First-principles data

With r²SCAN, we obtain for A15 Mo₃Sn(100) in Pm-3n (half a plane of Mo termination above Mo₂Sn) a surface energy σ of 2.1 J/m².

With r²SCAN, we obtain for Be₂CuGaS₄(102) in I-42m (2 S termination above CuBe₂GaS₂) a surface energy σ of 0.6 J/m².

Calculations on the (10-2) surface of BaMo2O2(P2O7)2 in P21/c (ending in O (out of 3 O) over 2 O (out of 3 O) and P) with r2SCAN+U yield a surface energy σ of 0.6 J/m².

With r2SCAN+U, we obtain for F₉Fe₂Sc(0001) in P-3m1 (half a plane of F termination above Fe) a surface energy σ of 0.9 J/m².

With r²SCAN, we obtain for BaLaMn₂O₆(101) in P4/mmm (half a plane of BaO termination above MnO₂) a surface energy σ of 1.3 J/m².

With r²SCAN, we obtain for potassium neodymium double tungstate(11-1) in C2/m (O termination above O) a surface energy σ of 0.6 J/m².

With r²SCAN, we obtain for the (01-13) surface of Ca3Cu2Zn2As4 in P-3m1 (ending in Zn over As) a surface energy σ of 0.8 J/m².

With r²SCAN, we obtain for the (010) surface of YPdAu2 in Pmmn (ending in half a plane of Au over YPd) a surface energy σ of 1.3 J/m².

Calculations on the (001) surface of CoGa2Al in Cmcm (ending in Ga over CoAl) with r²SCAN yield a surface energy σ of 1.4 J/m².

With r²SCAN, we obtain for Ba₂Ge₄Pd₅(010) in Cmce (Pd termination above Ba) a surface energy σ of 1.0 J/m².

With r²SCAN, we obtain for B₂Co₂Mg(001) in I4/mmm (half a plane of Mg termination above B) a surface energy σ of 2.0 J/m².

Calculations on Mo₃W(111) in Fm-3m (half a plane of Mo termination above Mo and W) with r²SCAN yield a surface energy σ of 3.4 J/m².

With r²SCAN, we obtain for B₂Ir₃(011) in Imma (half a plane of Ir termination above IrB) a surface energy σ of 2.7 J/m².

Calculations on AsCa₄NSe(100) in I4mm (AsCa4NSe termination above AsCa4NSe) with r²SCAN yield a surface energy σ of 0.8 J/m².

Calculations on CuGa₂Zr(001) in P4/mmm (half a plane of Ga termination above ZrCu) with r²SCAN yield a surface energy σ of 2.0 J/m².

Calculations on 6-manganese tetraphosphide(010) in P-1 (MnP₄ termination above MnP₂) with r²SCAN yield a surface energy σ of 1.7 J/m².

With r²SCAN, we obtain for Bi₂O₆Sr(10-10) in P6₃/mcm (half a plane of SrO₂ termination above Bi) a surface energy σ of 1.0 J/m².

With r²SCAN, we obtain for B₂Co₃Y(0001) in P6/mmm (half a plane of Co termination above YB₂) a surface energy σ of 2.5 J/m².

With r²SCAN, we obtain for the (102) surface of ZnPt(CN)4 in P42/mcm (ending in CN over CN and ZnPt) a surface energy σ of 0.4 J/m².

With r²SCAN, we obtain for Cu₂Fe₃O₈Se₂Sr₄(001) in I4/mmm (half a plane of Cu termination above Se) a surface energy σ of 0.9 J/m².

Calculations on the (10-10) surface of BiF3 in P-3c1 (ending in F over BiF, F, F and BiF) with r²SCAN yield a surface energy σ of 0.5 J/m².

Calculations on Se₃Ta₂(10-1) in P2₁/m (Se termination above Se and Se) with r²SCAN yield a surface energy σ of 0.1 J/m².

Calculations on iron pernitride(010) in Pnnm (N termination above Fe) with r²SCAN yield a surface energy σ of 0.8 J/m².

Calculations on Ca₄O₆Ru(01-12) in R-3c (half a plane of Ca termination above O) with r²SCAN (remark: The ionisation energy lies outside the usual range, so it may be wrong) yield a surface energy σ of 1.5 J/m².